First-principles data

Within harmonic transition-state theory on optB88-vdW//rev-vdW-DF2, the reaction Ir(acac)3* → Ir(acac)2* + acac* on Ir(211) predosed with 1.1 acac per nm² (1.82 nm² cell, acac: acetylacetonate) (remark: the same calculation in rev-vdW-DF2 missed its lab check on clean surfaces' barriers; DFT didn't follow the whole path; may be too fast, as any rise to the separated fragments isn't counted) is found to have a log10 of the forward rate constant in s⁻¹ (200 °C) of 0.9, a log10 of the forward rate constant in s⁻¹ (300 °C) of 3.1 and a log10 of the forward rate constant in s⁻¹ (400 °C) of 4.6.

the step HI* + Cl* → HCl* + I* on Rh(111) with a preadsorbed Cl coverage of 6.0 nm⁻² (slab cell with a surface area of 1.01 nm²) was studied in harmonic transition-state theory on r2SCAN+rVV10//rev-vdW-DF2 (remark: the same calculation in rev-vdW-DF2 missed its lab check on clean surfaces' barriers; the barrier may be too low, as DFT didn't follow the whole path; DFT didn't follow the whole path; the slab's lower magnetic state isn't used), where its log10 of the forward rate constant in s⁻¹ (200 °C, per site at unit coverages) equals 5.2, its log10 of the forward rate constant in s⁻¹ (300 °C, per site at unit coverages) equals 6.4, its log10 of the forward rate constant in s⁻¹ (400 °C, per site at unit coverages) equals 7.3 and its log10 of the backward rate constant in s⁻¹ (300 °C, per site at unit coverages) equals 1.2.

Within harmonic transition-state theory on optB88-vdW//rev-vdW-DF2, the reaction Ru(CH2CHCHCH2)(PhEt)* → Ru(PhEt)* + CH2CHCHCH2* on Ru(10-15) precovered with 11.8 H per nm² (1.69 nm² cell, PhEt: ethylbenzene) (remark: the same calculation in rev-vdW-DF2 missed its lab check on clean surfaces' barriers; an adsorbate's ring lies on the surface, and has nearly left its metal; may be too fast, as any rise to the separated fragments isn't counted) is found to have a log10 of the forward rate constant in s⁻¹ (200 °C) of 8.7, a log10 of the forward rate constant in s⁻¹ (300 °C) of 9.5 and a log10 of the forward rate constant in s⁻¹ (400 °C) of 10.1.

Within harmonic transition-state theory on rev-vdW-DF2, the reaction MoH(Cp)* → MoH* + (Cp)* on Mo(110) (remark: this method missed its lab check on barriers; an adsorbate's ring lies on the surface, and has nearly left its metal) is found to have a log10 of the forward rate constant in s⁻¹ (200 °C) of 8.4, a log10 of the forward rate constant in s⁻¹ (300 °C) of 9.2 and a log10 of the forward rate constant in s⁻¹ (400 °C) of 9.8.